bixbyite In2O3, complex of substitutional F on the O site and the F interstitial, charge +1, spin 1/2, about C1 symmetry, nucleus: F with 3 In at 2.16 to 2.31 Å, 1 O at 2.39 Å and 1 F at 2.41 Å, part of the defect, 2.39 Å from the atom with the most spin
functional: DD-PBE0 on HSE06 geometries
Fermi contact hyperfine constant for ¹⁹F: 25.7 MHz
anisotropic hf coupling A_aniso of ¹⁹F (A∥ = A_iso + 2A_aniso): 67.3 MHz
integrated spin magnetization in the atom's Voronoi volume: 0.031 electrons

amorphous form of InGaZnO4, O atom (bonded to 1 In and 2 Ga; 3.40 Å from the defect) at interstitial H (charge +1; as a hydroxyl; nearest metals Ga at 2.4 Å, Ga at 2.7 Å, Zn at 2.7 Å, Ga at 2.8 Å and Ga at 3.2 Å)
functional: DFT-r2SCAN
remark: such values missed their lab check; a learned potential made the glass; includes a lasting rearrangement of the glass
NQCC C_Q for ¹⁷O: 5.16 MHz
EFG asymmetry parameter η: 0.23

isolated system of one neutral nitrogen atom and one neutral iridium atom, lowest state found, E_int/V_nn, with V_nn the nuclear repulsion energy
functional: scalar-relativistic r2SCAN
remark: not checked against measurements
screening function χ at an internuclear separation of 0.2 Å: 0.218
screening function χ at an internuclear separation of 0.25 Å: 0.167
screening function χ at an internuclear separation of 0.3 Å: 0.131
screening function χ at an internuclear separation of 0.35 Å: 0.102
screening function χ at an internuclear separation of 0.4 Å: 0.0806
screening function χ at an internuclear separation of 0.45 Å: 0.0645

Al/V co-substituted HfO2 (monoclinic, P21/c) with cation fractions of 3.12% and 3.12%, respectively, relaxed lattice parameters and positions (zero stress), one Hf30AlVO64 SQS, no configurational averaging
functional: r2SCAN+rVV10
effective coordination number of Al: 5.6
average bond distance of Al to its bonded neighbors: 1.955 angstrom
effective coordination number of Hf: 6.6
average bond distance of Hf to its bonded neighbors: 2.120 angstrom
effective coordination number of V: 4.3
average bond distance of V to its bonded neighbors: 1.828 angstrom

the gas-phase dissociative electron attachment e⁻ + NiBr(NH2) → NiBr⁻ + NH2
functional: CCSD(T)//ωB97X-D3(BJ)
remark: not checked against measurements; a ground state's spin is unsure
thermodynamic threshold energy at 0 K: 1.78 eV

the reaction NiO(dmap)* → Ni(dmap)* + O* on Ni(111), dmap: 1-dimethylamino-2-propoxide
functional: rev-vdW-DF2
remark: this method puts whole depositions too far uphill
reaction energy for separately adsorbed reactants and products: 0.18 eV

α-cristobalite SiO2(101) with 4.9 single silanols per nm², C atom (in a molecule with no bond to the surface; bonded to 3 H and O) of intact adsorbed Hf(MeCp)2Me(OMe), coverage 0.61 per nm²
functional: r2SCAN+rVV10
bond distance R(C–H): 1.09 angstrom
bond distance R(C–O): 1.42 angstrom
vertical distance above the highest heavy atom of the adsorbate-free surface: 2.4 angstrom

P21/c-phase Hf0.5Zr0.5O2 with 12.5% of cation sites La, 6.25% of cation sites Ti and 3.12% of O sites vacant to compensate charge, relaxed lattice parameters and positions (zero stress), one Hf13Zr13La4Ti2O62 SQS, no configurational averaging
functional: r2SCAN+rVV10
Bader charge of La (average): 2.15 e
Bader charge of Hf (average): 2.71 e
Bader charge of Zr (average): 2.67 e
Bader charge of Ti (average): 2.33 e
Bader charge of O (average): -1.34 e

Rh (space group Fm-3m), Cu migration by the vacancy mechanism, path: the lowest for long-range travel, on Rh's site, paired with a vacancy of Rh
functional: DFT-PBEsol
diffusion barrier: 1.75 eV

Nb (space group Im-3m), O migration by the interstitial mechanism, path: the lowest for long-range travel
functional: RPBE
remark: an unconfirmed saddle; the same calculation in PBEsol missed its lab check
lowest principal component of the activation elastic dipole tensor, transition state minus the orientation average of the ground state (positive if the crystal expands): 1.1 eV
intermediate principal component of the activation elastic dipole, saddle point minus orientation-averaged ground state (positive if it expands the crystal): 4.4 eV
maximum eigenvalue of the elastic dipole difference P_saddle − ⟨P_gs⟩, with ⟨ ⟩ the average over orientations (positive = expansive): 4.4 eV

AlN(0001) with NH2 (θ = 3/4) and NH3 (θ = 1/4) coadsorbed on separate top-layer Al atoms, surface Al atom (bonded to 3 N, and to F of the adsorbate; 2.0 Å below the adsorbate-free surface's top heavy atom) beside reacted F2 (split into HF (with H from the slab, with no bond to the surface) and F (on Al)), areal coverage of 1.00 per square nanometer
functional: r2SCAN ΔSCF on r2SCAN+rVV10 geometries
remark: its lab check passed, but had no case like this; the slab has an unscreened polarization field; other products may be lower
final-state component of the Al 2p3/2 CLS (referenced to the substrate line): 0.28 eV

interstitial H at the asymmetric 52.2° grain boundary (3 -4 0)/(2 -11 10) (Σ75) in fcc Cu, site ranked 1 of 151 from the most stable by a learned potential, 1.04 solute atoms per nm²
functional: DFT-r2SCAN
remark: not checked against measurements; may depend on the cell's size
energy change on moving the solute from its most stable site in bulk Cu to this site (negative if bound): -0.31 eV

AlCl2 on Al-terminated RuAl(100)
functional: rev-vdW-DF2
nearest-neighbour Al_ads–Ru_surf distance: 2.38 angstrom
shortest bond from adsorbate Al to surface Al: 2.78 angstrom
nearest-neighbour Cl_ads–Al_surf distance: 2.71 angstrom
longest Al-Cl bond length in the adsorbate: 2.21 angstrom

gas-phase ligand exchange Ru(C2H5)Cp(CO)2 + Al(CH3)3 → Ru(CH3)Cp(CO)2 + Al(C2H5)(CH3)2
functional: ωB97X-D3(BJ)
ΔS_rxn at 298 K and 1 bar: 10.8 J/(mol K)
ZPE correction to ΔH_rxn: 0.9 kJ mol⁻¹

the gas-phase dissociative ionization e⁻ + SiMeEt → SiEt⁺ + CH3 + 2 e⁻
functional: ωB97M-V//ωB97X-D3(BJ)
remark: not checked against measurements
thermodynamic threshold energy at 0 K: 9.81 eV

zinc blende AlN co-doped with 4.17% Ca and 4.17% Zr on the cation sites, relaxed lattice parameters and positions (zero stress), one Al44Ca2Zr2N48 SQS, no configurational averaging
functional: DFT-r2SCAN
remark: not checked against measurements
a-axis length: 4.432 angstrom

wurtzite GaN co-doped with Mg (8.33% of cation sites) and Zr (8.33% of cation sites), (0001)-oriented film at 0% biaxial strain, single Ga40Mg4Zr4N48 special quasirandom structure
functional: r2SCAN+rVV10
average Born effective charge of N perpendicular to the c axis: -2.69 e
mean Born dynamical charge of N along [0001] or [001] (c axis): -2.86 e

the asymmetric 61.9° grain boundary (1 -5 5)/(-7 -1 1) (Σ17) in fluorite AuAl2
functional: LAK + Landauer transport
remark: the same calculation in r2SCAN missed its lab check on pure metals' clean boundaries
specific resistance: 1.30 fΩ m²
mean reflection coefficient for electrons arriving from the (1 -5 5) grain: 48.5 %
mean reflection coefficient for electrons arriving from the (-7 -1 1) grain: 49.2 %
area-normalized Landauer conductance: 0.3748 ×10¹⁵ S/m²

*CCO → *C2 + *O over Ru(0001)
functional: optB88-vdW//rev-vdW-DF2
remark: the same calculation in rev-vdW-DF2 missed its lab check
activation barrier relative to the adsorbed reactant: 2.05 eV

interstitial H near the interface of amorphous SiO2 on amorphous InGaZnO4 (model 2), amorphous SiO2 layer, 0.4 Å away from interface 2, bonded to 1 oxygen when the charge is +1 and to 1 zinc when it is -1, Fermi level at the top of the valence band of amorphous InGaZnO4, with respect to H2 molecules
functional: DFT-HSE06
remark: one site in one model; its depth differs with its charge; not checked against measurements
E_form(q = +1): -3.32 eV
E_form(q = -1): 3.44 eV

scandium-doped ZrO2 in the polar Pca2_1 phase, Sc on 6.25% of cation sites with compensating V_O on 1.56% of O sites, (001) epitaxial film, biaxial strain of -3%, alloy modelled by one Zr30Sc2O63 SQS, spatially uniform switching by oxygen transit through the metal planes, via Pbcm
functional: DFT-PBEsol
remark: the same calculation in r2SCAN+rVV10 missed its lab check; real films switch at far lower fields
ideal coercive field from the steepest point of the switching energy profile, forward: 16.1 MV/cm
intrinsic coercive field from the maximum slope of the switching path, backward: 17.0 MV/cm

P21/c-phase HfO2 with 6.25% of cation sites Y, 6.25% of cation sites Gd and 3.12% of O sites vacant to compensate charge, relaxed lattice parameters and positions (zero stress), one Hf28Y2Gd2O62 SQS, no configurational averaging
functional: r2SCAN+rVV10
angle between the a and c axes of the monoclinic cell (β): 98.9 degrees
cell volume normalised by the number of cation sites: 35.04 Å³

first transition state in the aqueous cleavage of the Si-O bond of SiF3-OSi(OH)3 (a cluster model of SiO2) by HO2⁻ (keeping its O-O bond), 3 further explicit waters, etchant at 1 mol/L, associative path; at this point: Si-O forms
functional: B3LYP-D4/C-PCM
Si–O_LG distance (LG: leaving group): 1.590 angstrom
imag. freq. (abs. value): 135 cm⁻¹
incipient Si–O bond length: 2.218 angstrom
bond angle between the attacking and departing groups: 89 degrees

the reaction Pt(MeCp)(CH3)* → Pt(MeCp)* + CH3* on Si-terminated PtSi(011) (axes b < a < c)
functional: harmonic transition-state theory on optB88-vdW//rev-vdW-DF2
remark: the same calculation in rev-vdW-DF2 missed its lab check on barriers
log10 k_fwd (s⁻¹) at 200 °C: 10.7
log10 k_fwd (s⁻¹) at 300 °C: 11.1
log10 k_fwd (s⁻¹) at 400 °C: 11.4
log10 of the reverse rate constant in s⁻¹ at 300 °C, per site at unit coverages: 0.7